Calculated properties

According to r2SCAN+rVV10, monoclinic C6 Cl2 N2 S2 Se2 (space group P2₁/c) has an electron band mass of 1.00 m_0.
At the r²SCAN level, hexagonal In5 La3 Ni1 (space group P6̄2m) shows a modulus of rigidity (G) of 34.9 GPa, an elastic modulus of 87.8 GPa, a Poisson ratio of 0.26, a theoretical density of 7.30 g/cm^3, a B of 60.5 GPa and a Ranganathan–Ostoja-Starzewski anisotropy index of 0.57.
At the r2SCAN+rVV10 level, monoclinic Cd3 Sb3 Tl2 (space group C2/m) shows an enthalpy of formation of -0.1 eV per atom.
According to r²SCAN, orthorhombic Al3 La3 Ni2 (space group Cmcm) has an interband contribution to ε2 at 3 eV of 11 and an interband contribution to ε2 at 5 eV of 5.8.
At the r²SCAN level, tetragonal Ag2 Ba4 N1 (space group I4/mmm) shows an ε1 at 633 nm of 2.2 and an ε2 at 633 nm of 7.3.
At the r²SCAN level, orthorhombic Fe1 Hf1 S3 Tl1 (space group Cmcm) shows a computed electronic band gap of 0.0 eV.
At the r2SCAN+rVV10 shifted to the HSE06 gap level, tetragonal Br1 Cl2 Cs2 I1 Sn1 (space group I4mm) shows a n⊥c (λ = 589 nm) of 2.64 and a refractive index along the c axis at 589 nm of 2.09.
At the r²SCAN level, monoclinic Hf2 Rh2 Zr3 (space group C2/m) shows a density of states at the Fermi energy of 1.18 per eV per atom.